DFT results

Task: estimate the PET-OMat-S (machine-learned potential) result for V_Se^0 (next to 3 Ca, 2 Ge and 1 Sn) in Ca2 Ge1 Se4 Sn1 in P2/m, monoclinic (32 atoms per supercell, pure elements as reference).
Answer: formation enthalpy 2.94 eV

Task: estimate the HSE result for a (110)-oriented film of Nb1 Ta1 V1 W1 (thickness ~11 Å, Hf replacing the outermost Nb atoms).
Answer: N(E) within ~0.2 eV of EF 0.996 states/eV per atom

Task: estimate the HSE result for the (110) surface of Y3PdAg2 in P4/mmm (5.0 Å film).
Answer: WF 3.07 eV

Task: estimate the r²SCAN result for an Au1 Zr1(110) slab in P4/mmm, tetragonal (10.7-Å-thick slab).
Answer: N(E) within ~0.2 eV of EF 1.166 states/eV per atom

Q: What does HSE give for a Ni3 Pt1 Sc4(11-20) slab in R-3m, rhombohedral (11.2-Å-thick slab)?
A: The WF is 3.55 eV.

Task: estimate the GGA-PBEsol result for a Ge1 Mg2 Pt1 Sr1(100) slab in I4mm, tetragonal (6.6-Å-thick slab).
Answer: N(E) within ~0.2 eV of EF 0.557 states/eV per atom

Q: What does HSE give for Y2Cu2O2SeS in Imma?
A: The ρ_calc is 5.854 g cm⁻³, the mean distance to the closest neighbouring atom is 2.332 Å, the unit cell dimension a is 5.435 Å, the lattice constant b is 5.450 Å, the cell length c is 17.16 Å and the average bond length from Se to its 4 closest atoms is 2.508 Å.

Task: estimate the r²SCAN result for a free-standing 2D crystal of Se3 V2 in C2/m, monoclinic (2-layer) (remark: doubtful: the average over energy may be far from the value at the Fermi level itself, and can even change the other way).
Answer: N(E) within ~0.2 eV of EF 0.385 states/eV per atom

Task: estimate the MACE-MPA-0 (machine-learned potential) result for Cu2 Mn1 Ni1 in I4/mmm, tetragonal (remark: without LO-TO splitting).
Answer: highest phonon wavenumber at q = 0 (without LO–TO splitting) 245 cm⁻¹

Task: estimate the GGA-PBEsol result for the (110) surface of Zr2Ni2GaSb in I-42d (6.3 Å film).
Answer: WF 3.96 eV

Task: estimate the SevenNet-0 (machine-learned potential) result for Au2 Cu1 Sc3 in P4/mmm, tetragonal.
Answer: formation energy from the elements -0.65 eV atom⁻¹

Q: What does HSE give for an As1 Pd4(001) slab in P-421c, tetragonal (5.7-Å-thick slab)?
A: The N(E) within ~0.2 eV of EF is 0.350 states/eV per atom.